Relaxed structures from a DFT study of these cases:
- a 2-atom Pd cluster on hydroxylated monoclinic HfO2(-111), with 2.3 terminal OH and 2.3 bridging OH per nm²
- a single Pd adatom on hydroxylated monoclinic HfO2(-111), with 2.3 terminal OH and 2.3 bridging OH per nm²
- a 3-atom Pd cluster on hydroxylated monoclinic HfO2(-111), with 2.3 terminal OH and 2.3 bridging OH per nm²
- a 4-atom Pd cluster on hydroxylated monoclinic HfO2(-111), with 2.3 terminal OH and 2.3 bridging OH per nm²
- a 5-atom Pd cluster on hydroxylated monoclinic HfO2(-111), with 2.3 terminal OH and 2.3 bridging OH per nm²
- a 6-atom Pd cluster on hydroxylated monoclinic HfO2(-111), with 2.3 terminal OH and 2.3 bridging OH per nm²

They can include metastable forms and reference structures, such as a clean host or a free molecule. Learned potentials proposed many of the starting structures, and made any amorphous part.

A slab (H12Hf36O78Pd3), relaxed in PBEsol with the first 45 atoms held:
129
Lattice="11.8704 0 0 -4.9449 11.0328 0 0 0 29.8" pbc="T T F"
H 5.752 0.768 2.002
H 0.146 4.445 2.002
H 6.412 8.123 2.002
O 6.536 0.736 2.554
O 0.931 4.414 2.554
O 7.197 8.091 2.554
H 7.313 2.318 2.788
H 1.708 5.995 2.788
H -3.897 9.673 2.788
O 7.826 3.063 3.194
O 2.221 6.74 3.194
O -3.384 10.418 3.194
O 10.59 0.437 3.717
O 4.985 4.115 3.717
O -0.62 7.792 3.717
O 4.18 0.523 3.891
O -1.425 4.201 3.891
O 4.84 7.878 3.891
O 1.743 1.993 4.308
Hf 9.5 2.306 4.263
O 8.008 5.67 4.308
Hf 3.895 5.984 4.263
O 2.403 9.348 4.308
Hf -1.71 9.662 4.263
Hf 6.26 0.164 4.484
O 8.253 0.694 4.527
Hf 3.756 2.563 4.467
Hf 0.655 3.842 4.484
O 2.648 4.372 4.527
Hf -1.849 6.241 4.467
Hf 6.92 7.519 4.484
O -2.957 8.05 4.527
Hf 4.416 9.918 4.467
Hf 0.508 0.409 4.787
Hf 6.773 4.087 4.787
Hf 1.168 7.764 4.787
O 5.818 2.115 5.187
O 0.212 5.793 5.187
O 6.478 9.47 5.187
O -0.556 2.245 5.378
O 5.71 5.923 5.378
O 0.105 9.6 5.378
O 8.502 3.201 5.728
O 2.897 6.879 5.728
O -2.708 10.556 5.728
O 3.708 2.77 6.433
O -1.901 6.46 6.429
O 4.355 10.141 6.441
O 6.628 0.156 6.806
O 1.009 3.822 6.782
O 7.271 7.516 6.794
O 0.21 0.305 6.938
O 6.476 3.972 6.944
O 0.871 7.66 6.937
Hf 5.505 1.968 7.288
Hf -0.115 5.651 7.284
Hf 6.125 9.348 7.317
Hf -0.269 2.282 7.55
Hf 6.003 5.963 7.542
Hf 0.402 9.646 7.543
O 4.223 0.415 7.586
O -1.389 4.096 7.59
O 4.874 7.761 7.594
O 9.623 1.692 7.7
O 4.027 5.347 7.685
Hf 2.903 7.163 7.748
O -1.575 9.047 7.691
Hf -2.698 10.86 7.745
Hf 8.507 3.497 7.751
Hf 8.392 0.114 8.046
Hf 2.758 3.792 7.978
Hf -2.847 7.487 7.972
O 8.04 5.486 8.34
O 1.762 1.798 8.359
O 2.419 9.146 8.368
O 7.232 1.952 8.546
O 1.625 5.617 8.489
O -3.964 9.32 8.51
O -1.059 6.682 8.833
O 4.539 2.947 8.856
O 5.192 10.338 8.872
O -0.271 2.591 9.572
O 5.992 6.226 9.566
O 0.388 9.964 9.582
O 8.809 3.564 9.916
O 3.198 7.159 9.891
O -2.384 10.89 9.915
O 2.435 3.673 10.073
O -3.169 7.354 10.073
O 3.073 11.02 10.165
Hf 1.462 1.707 10.508
Hf 7.744 5.382 10.486
Hf 2.134 9.014 10.487
O 0.002 5.111 10.732
O 6.277 8.714 10.72
Hf 7.602 1.992 10.801
Hf 4.484 3.224 10.805
Hf 1.996 5.611 10.783
Hf -1.11 6.907 10.791
Hf -3.611 9.302 10.751
O 6.485 3.813 10.914
O 0.27 0.095 10.989
O 5.629 1.42 10.951
Hf -1.236 3.531 11.048
Hf 5.01 7.129 11.048
O 0.898 7.457 10.974
Hf 5.123 10.489 10.962
Hf -0.6 10.835 11.055
O 9.679 1.652 11.342
O 4.06 5.237 11.422
O -1.568 8.944 11.422
O 3.888 8.894 11.53
O 3.254 1.673 11.557
O -2.328 5.378 11.558
O 0.439 2.763 12.074
O 6.705 6.387 12.097
O 1.063 9.987 12.119
H 0.97 3.542 12.477
H 7.202 7.146 12.519
O 1.692 4.976 12.703
H 1.657 10.535 12.672
O -3.907 8.777 12.778
O 7.642 1.99 12.86
Pd 6.483 10.371 13.241
Pd 9.44 0.771 13.252
H 2.488 4.933 13.257
H -3.088 8.753 13.304
H 6.933 2.146 13.5
Pd 4.77 10.101 15.013

A slab (H12Hf36O78Pd3), relaxed in rev-vdW-DF2 with the first 45 atoms held:
129
Lattice="11.8704 0 0 -4.9449 11.0328 0 0 0 29.8" pbc="T T F"
H 5.752 0.768 2.002
H 0.146 4.445 2.002
H 6.412 8.123 2.002
O 6.536 0.736 2.554
O 0.931 4.414 2.554
O 7.197 8.091 2.554
H 7.313 2.318 2.788
H 1.708 5.995 2.788
H -3.897 9.673 2.788
O 7.826 3.063 3.194
O 2.221 6.74 3.194
O -3.384 10.418 3.194
O 10.59 0.437 3.717
O 4.985 4.115 3.717
O -0.62 7.792 3.717
O 4.18 0.523 3.891
O -1.425 4.201 3.891
O 4.84 7.878 3.891
O 1.743 1.993 4.308
Hf 9.5 2.306 4.263
O 8.008 5.67 4.308
Hf 3.895 5.984 4.263
O 2.403 9.348 4.308
Hf -1.71 9.662 4.263
Hf 6.26 0.164 4.484
O 8.253 0.694 4.527
Hf 3.756 2.563 4.467
Hf 0.655 3.842 4.484
O 2.648 4.372 4.527
Hf -1.849 6.241 4.467
Hf 6.92 7.519 4.484
O -2.957 8.05 4.527
Hf 4.416 9.918 4.467
Hf 0.508 0.409 4.787
Hf 6.773 4.087 4.787
Hf 1.168 7.764 4.787
O 5.818 2.115 5.187
O 0.212 5.793 5.187
O 6.478 9.47 5.187
O -0.556 2.245 5.378
O 5.71 5.923 5.378
O 0.105 9.6 5.378
O 8.502 3.201 5.728
O 2.897 6.879 5.728
O -2.708 10.556 5.728
O 3.701 2.765 6.447
O -1.908 6.455 6.444
O 4.351 10.137 6.457
O 6.632 0.153 6.822
O 1.01 3.818 6.797
O 7.274 7.514 6.808
O 0.205 0.299 6.958
O 6.472 3.967 6.963
O 0.867 7.655 6.956
Hf 5.503 1.971 7.31
Hf -0.114 5.653 7.306
Hf 6.128 9.35 7.341
O 4.222 0.412 7.616
Hf -0.271 2.277 7.578
O -1.389 4.092 7.622
Hf 6.001 5.96 7.568
O 4.874 7.759 7.623
Hf 0.401 9.642 7.57
O 9.62 1.681 7.712
O 4.025 5.339 7.697
O -1.579 9.038 7.7
Hf 8.506 3.489 7.769
Hf 2.901 7.155 7.768
Hf -2.7 10.851 7.764
Hf 2.752 3.782 8.01
Hf -2.85 7.474 8.003
Hf 8.389 0.099 8.078
O 1.764 1.793 8.39
O 8.041 5.479 8.37
O 2.423 9.141 8.4
O 1.62 5.61 8.524
O -3.969 9.311 8.55
O 7.228 1.945 8.584
O 4.538 2.947 8.895
O -1.056 6.678 8.876
O 5.197 10.329 8.922
O -0.283 2.565 9.619
O 5.987 6.217 9.608
O 0.38 9.938 9.626
O 3.2 7.149 9.93
O 8.815 3.553 9.953
O -2.38 10.88 9.952
O 2.426 3.661 10.128
O -3.175 7.339 10.125
O 3.073 11.008 10.217
Hf 7.743 5.37 10.533
Hf 2.135 9.005 10.537
Hf 1.462 1.689 10.554
O -0.002 5.086 10.775
Hf -1.111 6.893 10.849
O 6.277 8.701 10.79
Hf -3.613 9.29 10.813
Hf 7.593 1.981 10.855
Hf 4.476 3.212 10.859
Hf 1.99 5.601 10.858
O 0.264 0.089 11.037
O 5.62 1.402 10.967
O 6.478 3.804 10.959
O 0.895 7.448 11.033
Hf 5.124 10.486 11.029
Hf -1.247 3.511 11.111
Hf 5.002 7.114 11.109
Hf -0.602 10.819 11.117
O 9.67 1.636 11.434
O 4.057 5.223 11.489
O -1.567 8.927 11.484
O 3.246 1.654 11.64
O -2.336 5.36 11.637
O 3.881 8.88 11.606
O 0.429 2.727 12.155
O 6.696 6.351 12.173
O 1.066 9.979 12.192
H 0.948 3.472 12.588
H 7.197 7.076 12.627
O 1.678 5.038 12.8
H 1.655 10.506 12.769
O 7.582 2.003 12.919
O -3.885 8.804 12.862
Pd 9.383 0.733 13.37
H 2.45 5.031 13.388
H -3.067 8.786 13.389
Pd 6.441 10.326 13.386
H 6.865 2.209 13.537
Pd 4.639 9.974 15.094

A slab (H12Hf36O78Pd4), relaxed in r2SCAN+rVV10 with the first 45 atoms held:
130
Lattice="11.8704 0 0 -4.9449 11.0328 0 0 0 29.8" pbc="T T F"
H 5.752 0.768 2.002
H 0.146 4.445 2.002
H 6.412 8.123 2.002
O 6.536 0.736 2.554
O 0.931 4.414 2.554
O 7.197 8.091 2.554
H 7.313 2.318 2.788
H 1.708 5.995 2.788
H -3.897 9.673 2.788
O 7.826 3.063 3.194
O 2.221 6.74 3.194
O -3.384 10.418 3.194
O 10.59 0.437 3.717
O 4.985 4.115 3.717
O -0.62 7.792 3.717
O 4.18 0.523 3.891
O -1.425 4.201 3.891
O 4.84 7.878 3.891
O 1.743 1.993 4.308
Hf 9.5 2.306 4.263
O 8.008 5.67 4.308
Hf 3.895 5.984 4.263
O 2.403 9.348 4.308
Hf -1.71 9.662 4.263
Hf 6.26 0.164 4.484
O 8.253 0.694 4.527
Hf 3.756 2.563 4.467
Hf 0.655 3.842 4.484
O 2.648 4.372 4.527
Hf -1.849 6.241 4.467
Hf 6.92 7.519 4.484
O -2.957 8.05 4.527
Hf 4.416 9.918 4.467
Hf 0.508 0.409 4.787
Hf 6.773 4.087 4.787
Hf 1.168 7.764 4.787
O 5.818 2.115 5.187
O 0.212 5.793 5.187
O 6.478 9.47 5.187
O -0.556 2.245 5.378
O 5.71 5.923 5.378
O 0.105 9.6 5.378
O 8.502 3.201 5.728
O 2.897 6.879 5.728
O -2.708 10.556 5.728
O 3.694 2.771 6.442
O -1.899 6.447 6.434
O 4.367 10.136 6.429
O 6.605 0.159 6.801
O 1.017 3.832 6.799
O 7.273 7.502 6.783
O 0.205 0.3 6.938
O 6.469 3.977 6.944
O 0.868 7.648 6.951
Hf 5.469 1.992 7.325
Hf -0.102 5.655 7.292
Hf 6.154 9.336 7.293
Hf -0.272 2.286 7.532
Hf 5.993 5.957 7.547
O 4.223 0.404 7.631
O -1.38 4.093 7.596
O 4.884 7.771 7.6
Hf 0.392 9.636 7.574
O 9.624 1.688 7.677
Hf 8.515 3.503 7.74
O 4.017 5.361 7.687
Hf 2.91 7.173 7.744
O -1.583 9.023 7.684
Hf -2.691 10.836 7.752
Hf 8.358 0.119 7.974
Hf 2.779 3.785 8.03
Hf -2.852 7.463 7.981
O 8.032 5.475 8.347
O 2.452 9.159 8.327
O 1.752 1.789 8.355
O 7.243 1.964 8.514
O 1.63 5.627 8.54
O -3.973 9.301 8.494
O 5.203 10.36 8.842
O 4.52 2.979 8.884
O -1.066 6.637 8.856
O -0.293 2.579 9.575
O 5.998 6.252 9.57
O 0.4 9.848 9.603
O 8.811 3.538 9.908
O 3.205 7.225 9.905
O -2.412 10.857 9.921
O 2.412 3.664 10.144
O -3.184 7.336 10.081
O 3.089 11.023 10.086
Hf 1.432 1.664 10.458
Hf 7.724 5.378 10.498
Hf 2.141 9.031 10.473
O 5.596 1.364 10.736
Hf 7.577 1.952 10.745
O 6.269 8.771 10.722
Hf 2.003 5.641 10.791
Hf -1.115 6.888 10.808
Hf -3.612 9.283 10.803
Hf 5.15 10.575 10.803
O 0.016 5.068 10.892
O 0.223 0.106 10.98
Hf 4.495 3.195 10.955
Hf -1.285 3.476 11.045
O 6.513 3.786 10.95
Hf 5.019 7.19 11.039
O 0.9 7.451 10.961
Hf -0.618 10.821 11.117
O 9.624 1.589 11.422
O 4.084 5.32 11.373
O -1.541 8.87 11.388
O 3.164 1.6 11.549
O -2.355 5.334 11.571
O 3.946 9.03 11.562
O 0.382 2.659 12.132
O 6.687 6.411 12.099
O 1.201 9.993 12.128
H 7.205 7.143 12.519
H 1.713 10.729 12.514
H 0.956 3.319 12.558
O -3.911 8.758 12.741
O 7.289 1.591 12.794
O 1.968 5.459 12.857
H 8.075 1.616 13.347
Pd 3.64 4.065 13.329
H -3.139 8.791 13.313
H 1.205 5.608 13.419
Pd 5.31 2.113 13.587
Pd 2.768 1.679 13.737
Pd -0.585 10.686 13.68

A slab (H12Hf36O78Pd4, net moment 2 μB), relaxed in r2SCAN+rVV10 with the first 45 atoms held:
130
Lattice="11.8704 0 0 -4.9449 11.0328 0 0 0 29.8" pbc="T T F"
H 5.752 0.768 2.002
H 0.146 4.445 2.002
H 6.412 8.123 2.002
O 6.536 0.736 2.554
O 0.931 4.414 2.554
O 7.197 8.091 2.554
H 7.313 2.318 2.788
H 1.708 5.995 2.788
H -3.897 9.673 2.788
O 7.826 3.063 3.194
O 2.221 6.74 3.194
O -3.384 10.418 3.194
O 10.59 0.437 3.717
O 4.985 4.115 3.717
O -0.62 7.792 3.717
O 4.18 0.523 3.891
O -1.425 4.201 3.891
O 4.84 7.878 3.891
O 1.743 1.993 4.308
Hf 9.5 2.306 4.263
O 8.008 5.67 4.308
Hf 3.895 5.984 4.263
O 2.403 9.348 4.308
Hf -1.71 9.662 4.263
Hf 6.26 0.164 4.484
O 8.253 0.694 4.527
Hf 3.756 2.563 4.467
Hf 0.655 3.842 4.484
O 2.648 4.372 4.527
Hf -1.849 6.241 4.467
Hf 6.92 7.519 4.484
O -2.957 8.05 4.527
Hf 4.416 9.918 4.467
Hf 0.508 0.409 4.787
Hf 6.773 4.087 4.787
Hf 1.168 7.764 4.787
O 5.818 2.115 5.187
O 0.212 5.793 5.187
O 6.478 9.47 5.187
O -0.556 2.245 5.378
O 5.71 5.923 5.378
O 0.105 9.6 5.378
O 8.502 3.201 5.728
O 2.897 6.879 5.728
O -2.708 10.556 5.728
O 3.702 2.776 6.432
O -1.904 6.462 6.431
O 4.371 10.134 6.434
O 6.611 0.16 6.782
O 1.008 3.831 6.793
O 7.279 7.502 6.795
O 0.21 0.296 6.945
O 6.473 3.98 6.945
O 0.861 7.653 6.949
Hf 5.492 1.985 7.289
Hf -0.123 5.665 7.31
Hf 6.16 9.331 7.298
Hf -0.271 2.282 7.541
Hf 0.392 9.638 7.544
O 4.216 0.418 7.601
O -1.384 4.08 7.58
Hf 5.991 5.965 7.566
O 4.889 7.772 7.596
O 9.626 1.684 7.687
O 4.018 5.363 7.679
Hf 2.911 7.18 7.748
O -1.577 9.03 7.724
Hf 8.515 3.503 7.753
Hf -2.7 10.843 7.753
Hf 8.364 0.12 7.977
Hf 2.75 3.803 7.985
Hf -2.84 7.451 8.01
O 2.436 9.168 8.325
O 1.768 1.798 8.352
O 8.017 5.481 8.371
O 7.237 1.955 8.511
O 1.644 5.631 8.523
O -3.974 9.295 8.527
O 4.542 3.005 8.839
O -1.131 6.564 8.855
O 5.209 10.349 8.855
O -0.268 2.576 9.577
O 5.975 6.225 9.61
O 0.415 9.99 9.562
O 8.817 3.538 9.915
O 3.272 7.251 9.884
O -2.422 10.894 9.924
O 2.414 3.69 10.087
O -3.152 7.345 10.15
O 3.102 11.021 10.082
Hf 1.467 1.708 10.493
Hf 7.701 5.367 10.515
O 0.846 7.477 10.545
Hf 2.125 9.059 10.467
O 5.609 1.426 10.752
Hf 7.602 1.94 10.793
Hf 4.497 3.235 10.79
O 0.016 5.086 10.849
Hf 1.995 5.68 10.784
O 6.237 8.765 10.796
Hf -3.644 9.292 10.834
Hf 5.166 10.595 10.815
Hf -1.113 6.897 10.878
O 0.238 0.111 10.991
O 6.516 3.774 11.009
Hf -0.616 10.906 10.995
Hf -1.256 3.469 11.065
Hf 4.973 7.154 11.125
O 9.666 1.586 11.42
O 4.07 5.217 11.369
O -1.509 9.017 11.447
O 3.262 1.7 11.557
O 3.919 9.084 11.646
O 9.46 5.249 11.654
O 0.413 2.668 12.111
O 6.686 6.386 12.127
O 1.024 10.108 12.12
H 0.956 3.369 12.54
H 7.208 7.125 12.535
H 1.564 10.845 12.537
O 7.308 1.283 12.713
O 1.891 4.841 12.791
O -3.856 8.685 12.752
Pd 2.736 7.822 12.902
H 2.826 4.76 13.03
Pd -0.071 8.246 13.071
H 8.091 1.238 13.268
H -3.057 8.585 13.283
Pd -1.321 6.059 13.431
Pd 1.149 6.228 14.217

A slab (H12Hf36O78Pd4), relaxed in r2SCAN+rVV10 with the first 45 atoms held:
130
Lattice="11.8704 0 0 -4.9449 11.0328 0 0 0 29.8" pbc="T T F"
H 5.752 0.768 2.002
H 0.146 4.445 2.002
H 6.412 8.123 2.002
O 6.536 0.736 2.554
O 0.931 4.414 2.554
O 7.197 8.091 2.554
H 7.313 2.318 2.788
H 1.708 5.995 2.788
H -3.897 9.673 2.788
O 7.826 3.063 3.194
O 2.221 6.74 3.194
O -3.384 10.418 3.194
O 10.59 0.437 3.717
O 4.985 4.115 3.717
O -0.62 7.792 3.717
O 4.18 0.523 3.891
O -1.425 4.201 3.891
O 4.84 7.878 3.891
O 1.743 1.993 4.308
Hf 9.5 2.306 4.263
O 8.008 5.67 4.308
Hf 3.895 5.984 4.263
O 2.403 9.348 4.308
Hf -1.71 9.662 4.263
Hf 6.26 0.164 4.484
O 8.253 0.694 4.527
Hf 3.756 2.563 4.467
Hf 0.655 3.842 4.484
O 2.648 4.372 4.527
Hf -1.849 6.241 4.467
Hf 6.92 7.519 4.484
O -2.957 8.05 4.527
Hf 4.416 9.918 4.467
Hf 0.508 0.409 4.787
Hf 6.773 4.087 4.787
Hf 1.168 7.764 4.787
O 5.818 2.115 5.187
O 0.212 5.793 5.187
O 6.478 9.47 5.187
O -0.556 2.245 5.378
O 5.71 5.923 5.378
O 0.105 9.6 5.378
O 8.502 3.201 5.728
O 2.897 6.879 5.728
O -2.708 10.556 5.728
O 3.698 2.762 6.437
O -1.907 6.447 6.433
O 4.365 10.128 6.434
O 6.609 0.151 6.805
O 1.012 3.827 6.787
O 7.278 7.51 6.79
O 0.202 0.294 6.941
O 6.472 3.978 6.939
O 0.864 7.657 6.946
Hf 5.481 1.982 7.31
Hf -0.107 5.656 7.288
Hf 6.155 9.333 7.295
Hf -0.271 2.28 7.535
Hf 5.996 5.958 7.543
O 4.222 0.41 7.624
O -1.381 4.09 7.602
O 4.885 7.77 7.599
Hf 0.386 9.637 7.595
O 9.624 1.675 7.679
Hf 8.515 3.499 7.741
O 4.024 5.362 7.678
Hf 2.905 7.176 7.746
O -1.591 9.034 7.683
Hf -2.693 10.848 7.755
Hf 8.359 0.109 7.981
Hf 2.768 3.799 7.994
Hf -2.849 7.471 7.988
O 1.752 1.794 8.348
O 8.034 5.473 8.347
O 2.439 9.151 8.345
O 7.243 1.959 8.511
O 1.63 5.635 8.504
O -3.975 9.31 8.529
O -1.061 6.664 8.839
O 4.555 3.006 8.859
O 5.198 10.326 8.857
O -0.306 2.541 9.572
O 5.999 6.261 9.572
O 0.38 9.858 9.628
O 8.813 3.53 9.907
O 3.206 7.197 9.91
O -2.396 10.898 9.925
O 2.419 3.679 10.071
O -3.193 7.328 10.089
O 3.08 11.014 10.09
Hf 1.426 1.675 10.47
Hf 7.746 5.378 10.493
Hf 2.111 9.016 10.491
O 5.599 1.367 10.739
Hf 7.58 1.94 10.742
O -0.001 5.042 10.761
Hf 1.993 5.594 10.799
Hf -1.099 6.867 10.797
O 6.286 8.768 10.846
Hf -3.579 9.303 10.797
Hf 5.129 10.558 10.814
Hf 4.518 3.256 10.859
O 6.521 3.796 10.935
O 0.196 0.112 10.961
Hf -1.279 3.468 11.042
Hf 5.006 7.164 11.039
O 0.916 7.415 11.021
Hf -0.643 10.841 11.183
O -1.519 8.84 11.329
O 9.616 1.566 11.42
O 4.064 5.278 11.418
O 3.217 1.744 11.486
O -2.346 5.332 11.581
O 3.919 9.008 11.566
O 0.392 2.707 12.114
O 6.675 6.364 12.11
O 1.167 10.004 12.126
H 0.901 3.491 12.47
H 7.173 7.088 12.544
H 1.669 10.708 12.569
O 1.741 4.921 12.732
O 7.308 1.661 12.807
O -3.786 8.699 12.832
H -2.953 8.376 13.198
Pd -3.19 10.774 13.166
H 2.552 4.914 13.252
H 8.088 1.682 13.367
Pd 5.373 2.239 13.508
Pd 2.778 2.102 13.575
Pd -0.721 11.002 13.839

A slab (H12Hf36O78Pd4, net moment 2 μB), relaxed in r2SCAN+rVV10 with the first 45 atoms held:
130
Lattice="11.8704 0 0 -4.9449 11.0328 0 0 0 29.8" pbc="T T F"
H 5.752 0.768 2.002
H 0.146 4.445 2.002
H 6.412 8.123 2.002
O 6.536 0.736 2.554
O 0.931 4.414 2.554
O 7.197 8.091 2.554
H 7.313 2.318 2.788
H 1.708 5.995 2.788
H -3.897 9.673 2.788
O 7.826 3.063 3.194
O 2.221 6.74 3.194
O -3.384 10.418 3.194
O 10.59 0.437 3.717
O 4.985 4.115 3.717
O -0.62 7.792 3.717
O 4.18 0.523 3.891
O -1.425 4.201 3.891
O 4.84 7.878 3.891
O 1.743 1.993 4.308
Hf 9.5 2.306 4.263
O 8.008 5.67 4.308
Hf 3.895 5.984 4.263
O 2.403 9.348 4.308
Hf -1.71 9.662 4.263
Hf 6.26 0.164 4.484
O 8.253 0.694 4.527
Hf 3.756 2.563 4.467
Hf 0.655 3.842 4.484
O 2.648 4.372 4.527
Hf -1.849 6.241 4.467
Hf 6.92 7.519 4.484
O -2.957 8.05 4.527
Hf 4.416 9.918 4.467
Hf 0.508 0.409 4.787
Hf 6.773 4.087 4.787
Hf 1.168 7.764 4.787
O 5.818 2.115 5.187
O 0.212 5.793 5.187
O 6.478 9.47 5.187
O -0.556 2.245 5.378
O 5.71 5.923 5.378
O 0.105 9.6 5.378
O 8.502 3.201 5.728
O 2.897 6.879 5.728
O -2.708 10.556 5.728
O 3.7 2.78 6.433
O -1.903 6.463 6.434
O 4.369 10.128 6.433
O 6.61 0.157 6.781
O 1.009 3.833 6.795
O 7.287 7.509 6.803
O 0.211 0.295 6.943
O 6.472 3.98 6.942
O 0.856 7.655 6.948
Hf 5.486 1.986 7.288
Hf -0.118 5.663 7.315
Hf 6.156 9.325 7.293
Hf -0.269 2.282 7.538
O 4.212 0.419 7.59
O -1.386 4.08 7.581
Hf 5.994 5.963 7.567
O 4.889 7.771 7.586
Hf 0.393 9.637 7.552
O 9.626 1.676 7.679
Hf 8.514 3.498 7.745
O 4.024 5.364 7.678
O -1.581 9.035 7.73
Hf -2.696 10.857 7.746
Hf 2.905 7.178 7.752
Hf 8.36 0.117 7.971
Hf 2.751 3.814 7.995
Hf -2.833 7.448 8.015
O 1.771 1.805 8.348
O 2.432 9.166 8.327
O 8.03 5.472 8.363
O 7.23 1.95 8.507
O 1.644 5.637 8.519
O -3.979 9.306 8.548
O 4.543 3.005 8.844
O -1.128 6.573 8.866
O 5.216 10.343 8.851
O -0.283 2.544 9.571
O 5.987 6.224 9.604
O 0.422 10.016 9.568
O 8.814 3.507 9.897
O 3.286 7.255 9.876
O -2.417 10.913 9.915
O 2.418 3.69 10.095
O -3.174 7.337 10.15
O 3.1 11.023 10.072
Hf 1.47 1.72 10.496
Hf 7.737 5.35 10.506
O 0.839 7.499 10.546
Hf 2.128 9.053 10.475
O 5.606 1.428 10.756
Hf 7.598 1.942 10.766
Hf 4.49 3.241 10.8
O 0.031 5.052 10.803
Hf 1.999 5.692 10.837
O 6.261 8.766 10.843
Hf -3.637 9.306 10.755
Hf 5.167 10.601 10.805
Hf -1.093 6.846 10.892
O 0.248 0.104 11.007
Hf -1.261 3.464 11.049
O 6.521 3.772 11.005
Hf -0.612 10.908 11.012
Hf 4.979 7.141 11.11
O -1.531 8.997 11.348
O 9.655 1.575 11.421
O 4.078 5.217 11.38
O 3.26 1.697 11.568
O -2.353 5.256 11.576
O 3.947 9.101 11.636
O 0.392 2.655 12.104
O 6.707 6.354 12.127
O 1.061 10.172 12.138
H 0.937 3.373 12.526
H 7.27 7.045 12.527
H 1.619 10.982 12.451
O 7.303 1.268 12.702
O 1.761 4.78 12.775
Pd 2.768 7.775 12.836
O -3.682 8.744 12.794
H 8.108 1.183 13.22
H 2.586 4.772 13.273
Pd 0.575 6.501 13.333
Pd -1.589 8.154 13.347
H 7.535 9.038 13.432
Pd 0.712 9.071 13.992

A slab (H12Hf36O78Pd4, net moment 2 μB), relaxed in r2SCAN+rVV10 with the first 45 atoms held:
130
Lattice="11.8704 0 0 -4.9449 11.0328 0 0 0 29.8" pbc="T T F"
H 5.752 0.768 2.002
H 0.146 4.445 2.002
H 6.412 8.123 2.002
O 6.536 0.736 2.554
O 0.931 4.414 2.554
O 7.197 8.091 2.554
H 7.313 2.318 2.788
H 1.708 5.995 2.788
H -3.897 9.673 2.788
O 7.826 3.063 3.194
O 2.221 6.74 3.194
O -3.384 10.418 3.194
O 10.59 0.437 3.717
O 4.985 4.115 3.717
O -0.62 7.792 3.717
O 4.18 0.523 3.891
O -1.425 4.201 3.891
O 4.84 7.878 3.891
O 1.743 1.993 4.308
Hf 9.5 2.306 4.263
O 8.008 5.67 4.308
Hf 3.895 5.984 4.263
O 2.403 9.348 4.308
Hf -1.71 9.662 4.263
Hf 6.26 0.164 4.484
O 8.253 0.694 4.527
Hf 3.756 2.563 4.467
Hf 0.655 3.842 4.484
O 2.648 4.372 4.527
Hf -1.849 6.241 4.467
Hf 6.92 7.519 4.484
O -2.957 8.05 4.527
Hf 4.416 9.918 4.467
Hf 0.508 0.409 4.787
Hf 6.773 4.087 4.787
Hf 1.168 7.764 4.787
O 5.818 2.115 5.187
O 0.212 5.793 5.187
O 6.478 9.47 5.187
O -0.556 2.245 5.378
O 5.71 5.923 5.378
O 0.105 9.6 5.378
O 8.502 3.201 5.728
O 2.897 6.879 5.728
O -2.708 10.556 5.728
O 3.708 2.797 6.423
O -1.91 6.468 6.445
O 4.381 10.134 6.441
O 6.624 0.142 6.786
O 1.001 3.849 6.78
O 7.299 7.529 6.824
O 6.467 3.981 6.938
O 0.207 0.285 6.956
O 0.861 7.663 6.952
Hf 5.495 1.978 7.286
Hf -0.137 5.67 7.315
Hf 6.165 9.331 7.3
O 4.214 0.421 7.533
Hf -0.269 2.288 7.534
Hf 5.998 5.974 7.536
O -1.394 4.077 7.582
O 4.881 7.773 7.554
Hf 0.383 9.647 7.582
O 9.636 1.652 7.699
O 4.032 5.375 7.703
Hf 2.905 7.192 7.749
O -1.591 9.039 7.715
Hf -2.685 10.871 7.737
Hf 8.51 3.473 7.752
Hf 8.357 0.102 7.992
Hf 2.754 3.816 7.957
Hf -2.813 7.453 8.061
O 1.772 1.835 8.3
O 8.012 5.455 8.354
O 2.428 9.16 8.355
O 7.223 1.934 8.496
O 1.63 5.649 8.505
O -3.961 9.313 8.606
O 4.532 2.987 8.832
O -1.101 6.594 8.898
O 5.201 10.246 8.898
O -0.255 2.579 9.561
O 6.004 6.351 9.578
O 0.418 10.033 9.584
O -2.345 10.997 9.839
O 8.811 3.465 9.886
O 3.24 7.225 9.905
O 8.052 0.005 10.095
O 2.431 3.709 10.061
O -3.219 7.297 10.184
Hf 1.507 1.728 10.448
Hf 7.718 5.339 10.458
Hf 2.098 9.08 10.494
Hf 1.999 5.653 10.749
Hf -3.533 9.386 10.736
O 0.245 0.149 10.833
O 5.575 1.426 10.804
Hf 7.572 1.919 10.805
Hf 4.494 3.251 10.787
O 0.017 5.032 10.826
Hf 5.178 10.58 10.844
O 6.493 3.785 10.929
O 0.908 7.465 10.866
Hf -1.104 6.821 10.967
O -1.456 8.891 11.018
Hf -1.256 3.41 11.058
Hf 5.017 7.179 11.077
Hf -0.668 10.891 11.142
O 6.402 8.806 11.187
O 9.688 1.542 11.44
O 4.052 5.299 11.416
O 3.932 9.018 11.542
O 3.257 1.787 11.568
O 9.447 5.135 11.552
O 0.447 2.649 12.119
O 6.647 6.259 12.14
O 1.063 10.071 12.114
O -2.572 10.425 12.459
H 1.577 10.795 12.548
H 0.933 3.367 12.564
O 7.324 1.389 12.748
H 7.221 6.844 12.658
O 1.742 5.33 12.801
H 1.946 0.073 12.991
Pd -1.636 8.453 13.174
H 8.119 1.367 13.287
H 2.575 5.312 13.285
Pd -2.362 5.904 13.535
Pd 0.109 6.531 13.731
Pd -1.586 7.353 15.45
